| formula | case | method | remark | E_seg^FS from substitutional bulk TiSi2 to the Ru fracture surface (negative = favorable) [eV] |
|---|---|---|---|---|
| C54 TiSi2(001)/Ru(0001) coincidence interface with P at a substitutional Ti site | one impurity atom per 0.79 nm², supercell of 1:3 surface unit cells, 29.9° in-plane rotation, 2% and 1.4% strain applied to ruthenium, indexed with a < b < c | r2SCAN meta-GGA | not checked against measurements; an idealized interface, with no sites tried inside the Ru; the conductor would break within itself first | -5.39 |